DFT results

We ran r²SCAN+rVV10 on a (001)-oriented SrMoO3/P4mm-PbTiO3/SrMoO3 heterostructure with SrO-terminated electrodes under short-circuit boundary conditions (monodomain ferroelectric of 17 cation planes with TiO2 terminations, cubic-perovskite-type SrMoO3 epitaxially strained to it, atomically sharp interfaces) (remark: not checked against measurements; sensitive to the k-mesh; carriers spilled into the film in r2SCAN+rVV10, so barriers and fields reflect a pinned band edge, not the interface) and found that its electric flux density at the center of the film is 64.5 μC/cm².